transition-state theory on optB88-vdW//r²SCAN+rVV10 predicts that tricarbonyl(trimethylenemethane)ruthenium adsorbed on a full inhibitor layer of butanoic acid (bound by nPrCOOH → C4H7O2* + ½ H2; 6.3 per nm²), less one molecule per cell, on clean Ru(0001) (cell footprint 1.57 nm², gas pressure set to 10 Pa) (remark: not checked against measurements; with estimated vibrations) has a common logarithm of the fraction of sites occupied by the intact molecule at equilibrium at 250 °C, disregarding reactions of -10.0.
transition-state theory on rev-vdW-DF2//r²SCAN+rVV10 predicts that the reaction O-H* + HfCl4 → O-HfCl3* + HCl at a full inhibitor layer of benzotriazole (bound by benzotriazole + OH* → C6H4N3* + H2O; 4.2 per nm²), less one molecule per cell, on amorphous HfO2 surface with an OH density of 6.7 nm⁻² (cell footprint 1.19 nm², gas pressure set to 10 Pa) (remark: not checked against measurements; an unconfirmed saddle; one patch of a glass that a learned potential made; with estimated vibrations) has an Ea(from adsorbed state, 250 °C) in the Arrhenius rate law of 1.11 eV, a base-10 logarithm of the unimolecular rate constant from the adsorbed state in s⁻¹ at 250 °C of 2.4 and a log10 of the probability of reaction per gas-surface collision at 250 °C of -8.2.
transition-state theory on r²SCAN+rVV10 gives the reaction Hf(OiPr)4 → C12H27HfO4* + H* (by C-H scission; Hf(OiPr)4 = tetraisopropoxohafnium) at a full inhibitor layer of butanethiol (bound by BuSH → C4H9S* + ½ H2; 6.1 per nm²), less one molecule per cell, on clean Cu(111) (cell footprint 1.48 nm², gas pressure set to 10 Pa) (remark: not checked against measurements; an unconfirmed saddle; with estimated vibrations) a log10 of the attempt frequency for reaction from the adsorbed state in s⁻¹ at 250 °C of 12.5, a base-10 logarithm of the unimolecular rate constant from the adsorbed state in s⁻¹ at 250 °C of -5.3 and a log10 of the probability of reaction per gas-surface collision at 250 °C of -17.5.
rev-vdW-DF2//r²SCAN+rVV10 gives the reaction [C4H7O]* + Mo(CO)6 → [C4H7O]Mo(CO)5* + CO at a full inhibitor layer of butanal (bound by butanal → C4H7O* + ½ H2; 5.6 per nm²), less one molecule per cell, on pristine (100) surface of TiN (supercell area of 1.78 nm²) (remark: not checked against measurements; an unconfirmed saddle) an apparent activation energy relative to the separated reactants of 1.87 eV and a surface reaction barrier starting from the adsorbed state of 2.21 eV.
transition-state theory on r²SCAN+rVV10 gives the reaction O-H* + Ru(EtCp)(NC4H4) → O-Ru(EtCp)* + pyrrole (Ru(EtCp)(NC4H4) = (ethylcyclopentadienyl)(pyrrolyl)ruthenium) at a full inhibitor layer of (dimethylamino)trimethylsilane (bound by SiMe3(NMe2) + H* → SiC3H9* + C2H7N; 2.8 per nm²), less one molecule per cell, on amorphous SiO2 with 4.1 OH per nm² (1.45 nm² cell, gas at 10 Pa) (remark: not checked against measurements; from a constrained structure, not a true saddle; one patch of a glass that a learned potential made; the slab has a lower form; the top may be a constrained point on the way into the layer; with estimated vibrations) a log10 of the net rate per site in s⁻¹ at 150 °C, for this reaction in the absence of competing ones of -9.2, a log10 of the net rate per site in s⁻¹ at 250 °C, for this reaction in the absence of competing ones of -6.8 and a log10 of the net rate per site in s⁻¹ at 350 °C, for this reaction in the absence of competing ones of -5.6.
transition-state theory on r²SCAN+rVV10 predicts that the reaction [C5H14NSi]* + AlEt3 → Et* + [C5H14NSi]AlEt2* (AlEt3 = triethylaluminium) at a full inhibitor layer of (dimethylamino)trimethylsilane (bound by SiMe3(NMe2) → SiC5H14N* + ½ H2; 2.0 per nm²) on clean W(110) (cell footprint 1.48 nm², gas pressure set to 10 Pa) (remark: not checked against measurements; the product can fall back, so it assumes a further step that takes 1 s; with estimated vibrations) has a log10 of the net rate per site in s⁻¹ at 150 °C, for this reaction in the absence of competing ones of -19.0.